DFT results

PW91 predicts that Sn2CGe (Pm) (at 12 GPa) has a volume of 17.7 Å³ per atom.
r²SCAN gives tetragonal Cu<sub>4</sub>GaNbO<sub>8</sub> (I-4m2) a volume of 11.4 Å³ per atom.
MACE-MPA-0 (machine-learned potential) gives PdCd3 (Pm-3m) a volume of 19.3 Å³ per atom.
DFT-LDA gives monoclinic ordered TiNiGe<sub>0.5</sub>Si<sub>0.5</sub> (P2<sub>1</sub>/m) (-0.5% equibiaxial strain in (010)) a volume of 12.6 Å³ per atom.
PBE+D3(BJ) gives trigonal HfZrTiTe<sub>6</sub> (P3m1) (-0.75% equibiaxial strain in (0001)) a volume of 27.0 Å³ per atom.
r2SCAN+D3(BJ) gives orthorhombic ordered W<sub>0.25</sub>Mo<sub>0.75</sub>S<sub>2</sub> (Imm2) a volume of 17.9 Å³ per atom.
GGA-PBEsol gives rhombohedral ordered LiTa<sub>0.5</sub>Nb<sub>0.5</sub>O<sub>3</sub> (R-3) (-1% equibiaxial strain in (0001)) a volume of 10.4 Å³ per atom.
GGA-PBE gives orthorhombic MoMnB₄ (Pmmm, No. 47) a volume of 8.3 Å³ per atom.